First-principles data

Compound; System; Functional; Remark; Bader charge of C (ground state) [e]; Bader charge of C (with the core hole, counting its charge) [e]; Adsorbate's gain of Bader electrons with the core hole (which overstates the charge transfer); Range of the initial-state C 1s shifts over the like atoms (highest less lowest) [eV]
a-SiO2 with OH coverage of 4.1 nm⁻²; "C atom (in a molecule with no bond to the surface; bonded to H, 2 C and Ru; one of 5 alike) of intact adsorbed (2,4-dimethylpentadienyl)(ethylcyclopentadienyl)ruthenium, 0.69 nm⁻² coverage"; r²SCAN on r²SCAN+rVV10 geometries; "one small patch, and a learned potential made the glass; the surface is metastable, as it has a lower form"; -0.05; -1.25; 0.06; 0.19